Computed values

compound & symmetry & system & theory & ¹⁷O hyperfine coupling (Axx + Ayy + Azz)/3 [MHz] & anisotropic ¹⁷O hyperfine coupling constant b (A∥ = a + 2b) [MHz] & ¹⁷O quadrupole coupling constant [MHz] & EFG asymmetry parameter η & spin density integrated over the atom's Voronoi cell [electrons] & PAW-sphere s spin population of the atom [electrons] \\
\hline
m-HfO2 & - & Fe_Hf, charge -2, spin 2, about C1 symmetry, nucleus: O with 2 Hf at 1.96 to 2.05 Å and 1 Fe at 2.09 Å, 2.09 Å from the atom with the most spin & HSE & -10.8 & -1.83 & 0.47 & 0.23 & 0.039 & 0.005 \\
alpha-quartz SiO2 & P3221 & C on O's site next to Ge on Si's site, charge 0, spin 1, about C1 symmetry, nucleus: O with 2 Si at 1.61 to 1.62 Å, 2.78 Å from the atom with the most spin & HSE & -2.04 & -2.35 & -5.18 & 0.27 & 0.030 & 0.001 \\